Simulation summary

Mn3Pt5 in Cmmm / r2SCAN / width of the hyperbolic range of photon energy 0.00 eV / chroma C* 4 / lightness L* 82 / redness a* -2 / yellowness b* -3 / least plasma energy over polarisations 4.16 eV
Sb3Se4 in R-3m / r2SCAN / width of the hyperbolic range of photon energy 0.00 eV / chroma C* 5 / lightness L* 86 / redness a* -4 / yellowness b* 2 / least plasma energy over polarisations 2.75 eV
cubic W<sub>5</sub>Nb<sub>3</sub> in #229 / r2SCAN / width of the hyperbolic range of photon energy 0.00 eV / chroma C* 3 / lightness L* 79 / redness a* 2 / yellowness b* 2 / least plasma energy over polarisations 7.58 eV
orthorhombic SnV<sub>3</sub> in #63 / r2SCAN / width of the hyperbolic range of photon energy 0.00 eV / chroma C* 3 / lightness L* 78.1 / redness a* 2 / yellowness b* 2 / least plasma energy over polarisations 2.46 eV
orthorhombic RhNiGe in #62 / r2SCAN+rVV10 / width of the hyperbolic range of photon energy 0.00 eV / chroma C* 4 / lightness L* 75 / redness a* 4 / yellowness b* 1 / least plasma energy over polarisations 2.37 eV
orthorhombic GaTi<sub>4</sub>C<sub>2</sub> in #63 / r2SCAN+rVV10 / width of the hyperbolic range of photon energy 0.00 eV / chroma C* 3 / lightness L* 75 / redness a* -3 / yellowness b* 2 / least plasma energy over polarisations 2.68 eV
trigonal PdTe<sub>5</sub> in #164 / r2SCAN / width of the hyperbolic range of photon energy 0.00 eV / chroma C* 3 / lightness L* 91 / redness a* 0.00 / yellowness b* 3 / least plasma energy over polarisations 4.05 eV
As10Se3 in R-3m / r2SCAN / width of the hyperbolic range of photon energy 0.00 eV / chroma C* 2 / lightness L* 80 / redness a* -1 / yellowness b* -2 / least plasma energy over polarisations 1.35 eV
tetragonal In<sub>4</sub>Ag<sub>2</sub>Sc in #139 / r2SCAN / width of the hyperbolic range of photon energy 0.00 eV / chroma C* 3 / lightness L* 85 / redness a* 0.00 / yellowness b* -3 / least plasma energy over polarisations 5.10 eV
cubic Al<sub>3</sub>CuNb<sub>2</sub> in #212 / r2SCAN / width of the hyperbolic range of photon energy 0.00 eV / chroma C* 4 / lightness L* 76 / redness a* 3 / yellowness b* -2 / least plasma energy over polarisations 1.94 eV
HfMoSi in Pnma / r2SCAN / width of the hyperbolic range of photon energy 0.00 eV / chroma C* 3 / lightness L* 78 / redness a* -3 / yellowness b* 2 / least plasma energy over polarisations 2.85 eV
tetragonal Be<sub>3</sub>Pd<sub>2</sub>Rh in #123 / r2SCAN / width of the hyperbolic range of photon energy 0.00 eV / chroma C* 2 / lightness L* 79 / redness a* 0.00 / yellowness b* 2 / least plasma energy over polarisations 5.82 eV